Computed values

1. 2H-aluminium nitride, Hf_Al–Ga_Al complex, charge 0, spin 1/2, about C1 symmetry, nucleus: Al with 4 N at 1.90 to 1.92 Å, 2.97 Å from the atom with the most spin: PBEsol on HSE06 geometries ²⁷Al C_Q -1.79 MHz, Voronoi spin population of the atom 0.108 electrons
2. θ-Al2O3 (space group C2/m), N on O's site next to a vacancy of O, charge 0, spin 1/2, on the O site with 3 Al at a mean 1.83 Å and the O site with 4 Al at a mean 1.93 Å, about Cs symmetry, nucleus: Al with 3 O at 1.75 to 1.78 Å, with the most spin: PBEsol on HSE06 geometries (remark: this charge is never the stable one) ²⁷Al C_Q 7.46 MHz, Voronoi spin population of the atom 0.448 electrons